Computed values

When the Ge_2Si≡Ge• defect near the interface of SiO₂ on unstrained Si₀.₂₅Ge₀.₇₅(001) (0.5 Å into the Si0.25Ge0.75 from interface 2, total charge 0, reaction: Ge• + NH3 → Ge-NH2 + H) is calculated with HISS (remark: one path at one site in one model; the bonds that change differ from those named; the released atom ends up bonded, not free; an end point may not be fully relaxed; the reactants have a lower arrangement; not checked against measurements), the forward barrier is 1.15 eV and the reaction energy (final less initial state) is 0.51 eV.